With optB88-vdW, we obtain for ZrNbSe4 [P2/m] a N(E) within ~0.4 eV of E_F of 0.483 states/eV per atom.
With HSE06, we obtain for Y6Zn2AlIn3 [I4mm] a N(E) within ~0.4 eV of E_F of 0.434 states/eV per atom.
With MS-B86bl, we obtain for Y2Sc4In2PN [I4/mmm] a N(E) within ~0.4 eV of E_F of 0.523 states/eV per atom.
Calculations on Sc3In2Ga [P4/mmm] with TM yield a N(E) within ~0.4 eV of E_F of 0.809 states/eV per atom.
With LDA, we obtain for LaPtSi3 [Fmm2] a N(E) within ~0.4 eV of E_F of 0.303 states/eV per atom.
With HSE06, we obtain for CaAg4Au [R3m] a N(E) within ~0.4 eV of E_F of 0.320 states/eV per atom, a highest phonon frequency at q = 0 for the cell used in the calculation of 224.1 cm^-1 and a formation energy referenced to the F-43m phases of CaAu5 and CaAg5 of -29.63 meV/atom.
Calculations on Mo2O3 [R-3c] with vdW-DF3-opt1 yield a N(E) within ~0.4 eV of E_F of 0.176 states/eV per atom.
Calculations on Ta2TiCo9 [P-3m1] (ε_biax = +3% in the (0001) plane) with HSE06 yield a N(E) within ~0.4 eV of E_F of 0.275 states/eV per atom, an E(ε) − E(0) of 34.80 meV/atom and an avg. in-plane stress (+ = tension) of 15.23 GPa.
Calculations on oP10-CrB4 with LDA yield a N(E) within ~0.4 eV of E_F of 0.125 states/eV per atom.
With optB86b-vdW, we obtain for SnGe2C [R3m] a N(E) within ~0.4 eV of E_F of 0.083 states/eV per atom.
Calculations on Sc3N2 [C2/m] with HSE06 yield a N(E) within ~0.4 eV of E_F of 0.278 states/eV per atom.
With PBEsol, we obtain for NiPt2Au9 [C2/m] (+3% biaxial strain in the (001) plane, other dimensions held) a N(E) within ~0.4 eV of E_F of 0.598 states/eV per atom, an E(ε) − E(0) of 33.75 meV/atom and an avg. in-plane stress (+ = tension) of 10.12 GPa.
Calculations on ZnAg3Zr4Bi4 [I4mm] (constrained to the Mg3ZnZr4Bi4 lattice) with HSE06 yield a N(E) within ~0.4 eV of E_F of 0.659 states/eV per atom.
With BLYP, we obtain for Ni4Ag [Immm] a N(E) within ~0.4 eV of E_F of 1.445 states/eV per atom, a spin polarization near the Fermi level of -57.34 % and a maximum local spin moment of 0.580 μB.
With r²SCAN+SOC, we obtain for NbRu2Pt [C2/m] a N(E) within ~0.4 eV of E_F of 0.691 states/eV per atom.
With PBEsol, we obtain for CrCu3Se4 [P-43m] a N(E) within ~0.4 eV of E_F of 0.333 states/eV per atom, a spin polarization near the Fermi level of 92.14 %, a G_H of 18.41 GPa, a modulus of elasticity (Hill average) of 47.69 GPa, an elastic stiffness coefficient c11 of 67.97 GPa and an elastic stiffness coefficient c12 of 24.27 GPa.
Calculations on Y3PSe2 [C2/m] with PBEsol yield a N(E) within ~0.4 eV of E_F of 0.399 states/eV per atom.
Calculations on BaMgGa3 [F222] with PBEsol (remark: doubtful: it relaxed to a cell whose proportions differ from the given one's by over 8%) yield a N(E) within ~0.4 eV of E_F of 0.364 states/eV per atom.
Calculations on GaIn3As4 [P2/m] with PBEsol yield a N(E) within ~0.4 eV of E_F of 0.425 states/eV per atom and a highest phonon frequency at q = 0 for the cell used in the calculation of 188.8 cm^-1.
With vdW-DF-C09, we obtain for Al5In3 [Amm2] a N(E) within ~0.4 eV of E_F of 0.441 states/eV per atom.
With HSE12, we obtain for Ca2NiSbO6 [Fm-3m] a N(E) within ~0.4 eV of E_F of 0.114 states/eV per atom and a highest phonon frequency at q = 0 for the cell used in the calculation of 799.4 cm^-1.
Calculations on YCoIn2 [Cmcm] with PBEsol yield a N(E) within ~0.4 eV of E_F of 0.804 states/eV per atom, a G_H of 35.37 GPa, a modulus of elasticity (Hill average) of 94.17 GPa, a highest phonon frequency at q = 0 for the cell used in the calculation of 205.8 cm^-1, a Poisson's ratio (Hill) of 0.331 and a polycrystalline longitudinal sound velocity of 4.219 km/s.
Calculations on Fe2PdPt [I-4m2] with PBEsol+SOC yield a N(E) within ~0.4 eV of E_F of 0.981 states/eV per atom, a maximum local spin moment of 2.922 μB and a highest atom-resolved orbital moment m_L in absolute value of 0.089 μB.
Calculations on Ta4NbMo [Amm2] with PBEsol yield a N(E) within ~0.4 eV of E_F of 1.152 states/eV per atom, a G_H of 61.51 GPa, a modulus of elasticity (Hill average) of 168.4 GPa, a highest phonon frequency at q = 0 for the cell used in the calculation of 212.9 cm^-1, a formation energy referenced to the Cmmm phases of Nb5Mo and Ta5Mo of -8.581 meV/atom and a Poisson's ratio (Hill) of 0.369.
With WC, we obtain for Sn2Ge3Se6 [C2] a N(E) within ~0.4 eV of E_F of 0.377 states/eV per atom.
Calculations on Hf2TaVS4Se4 [C2/m] with rVV10 yield a N(E) within ~0.4 eV of E_F of 0.404 states/eV per atom, a spin polarization near the Fermi level of 57.57 %, a G_H of 24.22 GPa, a modulus of elasticity (Hill average) of 59.71 GPa, a highest phonon frequency at q = 0 for the cell used in the calculation of 320.1 cm^-1 and a maximum local spin moment of 1.588 μB.
Calculations on AlB2-type YB2 [P6/mmm] with LDA+SOC yield a N(E) within ~0.4 eV of E_F of 0.352 states/eV per atom.
Calculations on Rh3ZnGa2 [P4/mmm] with HSE06 yield a N(E) within ~0.4 eV of E_F of 0.176 states/eV per atom.
With PBEsol+SOC, we obtain for ScCo3Al4 [Im-3m] a N(E) within ~0.4 eV of E_F of 0.917 states/eV per atom, a maximum local spin moment of 0.237 μB and a highest atom-resolved orbital moment m_L in absolute value of 0.019 μB.
With r²SCAN, we obtain for LuPdP [Amm2] a N(E) within ~0.4 eV of E_F of 0.333 states/eV per atom and a highest phonon frequency at q = 0 for the cell used in the calculation of 362.0 cm^-1.
Calculations on HfTi2C3 [P-3m1] (under 10 GPa) with r²SCAN yield a N(E) within ~0.4 eV of E_F of 0.118 states/eV per atom.
Calculations on LaZnAl2Si [Fmm2] with vdW-DF2 yield a N(E) within ~0.4 eV of E_F of 0.498 states/eV per atom.